According to r2SCAN meta-GGA, the (0001) surface of Cu6Ge (R-3m) (ending in Ge over Cu and, on the other side, ending in Cu over Cu and Cu) has a mean surface energy of 1.43 J/m² and a mean tensile surface stress averaged over directions of 1.8 N/m.